Calculated properties

Task: estimate the PBEsol ΔSCF on HSE06 geometries result for a Si atom (bonded to 4 O at 1.58 to 1.69 Å; 2.7 Å from the defect's centre; 1.0 Å into the amorphous SiO2 from the interface) at an O vacancy with added H (charge +1; 0.4 Å into the orthorhombic Hf0.5Zr0.5O2 from the interface) in a stack of o-phase Hf₀.₅Zr₀.₅O₂(100) on an amorphous SiO₂ layer (remark: atoms' shifts narrowly missed their lab check; one small model of the interface; the alloy is an ordered stand-in; includes a wider rearrangement of the stack; the frozen core made Si's shifts 12% too large in test molecules).
Answer: EB(Si 2p, with defect) − EB(Si 2p, same atom without defect) 0.52 eV, Si 2p initial-state shift referenced to the same atom without the defect 0.45 eV and core-hole screening contribution to the Si 2p shift with respect to the same atom in the absence of the defect 0.07 eV

Q: What does DFT-LDA give for wurtzite ZnO:Na (8.33% of cation sites) with compensating O vacancies (4.17% of O sites) (stress-free, one quasi-random Zn44Na4O46 cell, uniform polarization reversal through the layered hexagonal structure) (remark: not checked against measurements)?
A: The transition-state energy for polarization switching, relative to the initial polar state is 92.4 meV per formula unit, the energy of the polarization-reversed state with respect to the starting state, for a fixed dopant arrangement is -4.3 meV per formula unit and the spontaneous polarisation along c, taken as half the switched charge is 81.6 μC/cm2.

Q: What does RPBE-D3//r2SCAN+rVV10 give for ZrCp(NMe2)3 adsorbed on Si(100)-(2×1), with one F on each dimer atom (coverage 0.85 per nm², intact) (remark: not checked against measurements; at best metastable, as a reacted form is lower in r2SCAN+rVV10)?
A: The energy of adsorption, negative when adsorption is favorable is -1.03 eV.

Q: What does HSE06 hybrid DFT give for a Ga dangling bond (backed by three N) near the interface of HfO2 on GaN(0001) (0.7 Å into the GaN from interface 1, the Ga face, (0001), of GaN against HfO2, total charge 0, reaction: Ga-H + H′2 → Ga-H′ + HH′) (remark: one path at one site in one model; not checked against measurements)?
A: The activation energy of the forward reaction is 1.48 eV, the activation energy of the reverse reaction is 1.48 eV and the reaction energy (negative = exothermic) is 0.00 eV.

Task: estimate the HISS result for As replacing O in alpha-aluminium oxide (net spin 0 μB at charge +3 and 1 μB at charge +2, in a metastable form at charge +3) (remark: it has rearranged away from the named sites; one charge is never the lowest (negative U); from an extrapolated curve; such barriers missed their lab check, and real ones can be far lower).
Answer: classical barrier for electron capture at charge state +3 (configuration-coordinate diagram) 2.16 eV

Task: estimate the PBE0-D3(BJ)/SMD//B3LYP-D4 result for the aqueous cleavage of the Si-O bond of Si(OH)3-OAs(OH)2 (a cluster model of arsenic-doped oxide) by HF with HCl (3 further explicit waters, etchant at 1 mol/L, its parts already together, associative path) (remark: this method missed its lab check).
Answer: relative Gibbs energy of the post-reaction complex (25 °C, separated reactants as zero) -15.6 kJ/mol

Q: What does DD-r2SCAN give for a complex of a Ga-on-Zn antisite defect and a vacant In site in indium gallium zinc oxide (InGaZnO₄) in P2/m, #10 (with its cations ordered, on the In site with 6 O neighbours at a mean 2.19 Å, net spin 2 μB at charge 0 and 1 μB at charge -1) (remark: one charge is never the lowest (negative U); the same atoms are lower as another defect; such values missed their lab check)?
A: The full width at half maximum of the emission band at 0 K for electron capture at charge 0 is 0.52 eV.

Q: What does RPBE//r2SCAN+rVV10 give for the removal of one surface atom as GeCl(g) on Ge(100)-(2×1):Cl with one Cl on each dimer atom (1.28 nm² cell) (remark: not checked against measurements; an upper bound)?
A: The energy cost of removal at the easiest site found, with any ligands abstracted from the surface is 3.36 eV.

Task: estimate the PBE0-D3(BJ)/SMD//B3LYP-D4 result for the reaction in which OH⁻, accompanied by N(CH₃)₄⁺, splits the Si–N bond of the silicon nitride model fragment Si(NHSiH₃)(NH₂)₂-NH₂ in an aqueous medium (3 further explicit waters, etchant at 1 mol/L, its parts already together, associative path) (remark: this method missed its lab check; ωB97M-V's Si-N barriers are far below those from measured etch rates).
Answer: overall free-energy barrier ΔG‡ (25 °C, largest climb from the reactants or any earlier minimum) 67.5 kJ/mol and log10 of the Eyring rate constant per bond (s⁻¹) at 25 °C and 1 M preassociated etchant 1.0

Task: estimate the harmonic transition-state theory on RPBE//rev-vdW-DF2 result for the splitting of surface-bound MoF₅ into adsorbed MoF₄ and one fluorine adatom on the silicon-terminated (112) face of tetragonal MoSi₂ precovered with 5.6 iodine atoms per square nanometer (1.24 nm² cell) (remark: the surface itself rearranges; the layer rearranges into a higher form than its reference, and a lower one may exist; the search may have missed a lower arrangement of the layer; may be too fast, as any rise to the separated fragments isn't counted; further bonds break past the saddle).
Answer: log10(reaction probability per collision from the gas) at 300 °C, site blocking by the layer ignored -23.4

Q: What does PBE0-D3(BJ) on r2SCAN+rVV10 geometries give for the reaction Si-N + CH3OH → Si-OCH3 + H-N of one molecule with one Si-N bond in amorphous SiOCN containing 11 atomic percent hydrogen (modeled as Si₄₀O₄₀N₁₈C₁₀H₁₄) (lowest found in a search over such bonds) (remark: the same calculation in r2SCAN+rVV10 missed its lab check on reaction energies; the glass is a bond-switching model)?
A: The energy of reaction from the separated gas molecule and glass, negative when energetically favored is -1.39 eV.

Task: estimate the r2SCAN+rVV10 result for the band of the antisymmetric C-H stretch of CH3 bonded to C (4 modes per cell) at the reacting site after the step Ru(dmbd)(CO)3 → Ru(dmbd)(CO)2* + CO* (dmbd = 2,3-dimethylbutadiene) on bare (110)-oriented Mo (1.1 nm² cell) (remark: such values missed their lab check in r2SCAN+rVV10; the product may have lower forms).
Answer: harmonic vibrational frequency of the band's lowest mode 3050 cm^-1 and ν̃_harm of the band's highest-wavenumber component 3116 cm^-1